{"compound": "Al2In2PAs2Sb", "space_group": "Pmm2", "system": "Se substituting for As, 12.5% Se", "method": "GGA-PBE", "computed widest gap near the Fermi level [eV]": 0.279, "computed gap between filled and empty levels [eV]": 0.000}